First-principles data

Experiment gives MgO (Fm-3m) an electron affinity of 1 eV. Within DFT-PBE, the (110) MgO surface (6.0-Å-thick slab) is found to have an EA of 2.41 eV. the (112̄0) GaAlP₂ surface (P3m1) (7.8-Å-thick slab) was studied in HSE06@PBE, where its EA equals 3.64 eV.